DFT (r2SCAN) run on AgCuAl3 (space group I4mm), (110)-oriented surface, t_film = 5.9 Å finished: mean distance to the nearest neighbour = 2.646 Å, distance between the film's outermost nuclei = 4.090 Å, shortest distance between two atoms = 2.504 Å
DFT (r2SCAN) run on ScZrZn2 (space group P4/mmm), (110)-oriented surface, t_film = 6.9 Å finished: mean distance to the nearest neighbour = 2.824 Å, distance between the film's outermost nuclei = 4.963 Å, shortest distance between two atoms = 2.775 Å
DFT (r2SCAN) run on TiMoAlC (space group P63mc), (11-20)-oriented surface, t_film = 7.5 Å finished: mean distance to the nearest neighbour = 2.210 Å, distance between the film's outermost nuclei = 6.065 Å, shortest distance between two atoms = 2.002 Å
DFT (r2SCAN) run on IrPt2Sn4 (space group R-3m), (10-11) surface, 10.9 Å film finished: mean distance to the nearest neighbour = 2.676 Å, distance between the film's outermost nuclei = 9.296 Å, shortest distance between two atoms = 2.640 Å
DFT (r2SCAN) run on Ta3Nb2Au (space group P4/mmm), (110)-oriented surface, t_film = 9.4 Å finished: mean distance to the nearest neighbour = 2.748 Å, distance between the film's outermost nuclei = 7.257 Å, shortest distance between two atoms = 2.714 Å
DFT-PBEsol run on Sc4Ru3Si, (110) film, about 9 Å thick (on the ordered crystal's own axes), with Os for the outermost Ru finished: mean distance to the nearest neighbour = 2.683 Å, height between the outermost atoms = 7.198 Å, distance from a replaced site to the nearest atom of the rest of the film = 2.619 Å
DFT (r2SCAN) run on Sc3NiC4 (space group Immm), (100)-oriented surface, t_film = 8.5 Å finished: mean distance to the nearest neighbour = 1.836 Å, distance between the film's outermost nuclei = 6.777 Å, shortest distance between two atoms = 1.334 Å
DFT (r2SCAN) run on Hf2Nb2CN2 (space group Imm2), (010)-oriented surface, t_film = 11.1 Å finished: mean distance to the nearest neighbour = 2.163 Å, distance between the film's outermost nuclei = 9.269 Å, shortest distance between two atoms = 2.073 Å